Computed values

| Compound | Space group | Theory | Surface energy per unit area [J/m^2] |
|---|---|---|---|
| Cr3O5(0 1 1) slab | No. 63 | DFT (r2SCAN) | 1.27 |